Calculated properties

- CaSrC2O6 (R-3, rhombohedral): DFT-HSE06 (remark: doubtful: the cell and its end members may not have kept one structure) energy of mixing from CaCO3 and SrCO3 in the R-3c structure -2.862 meV/atom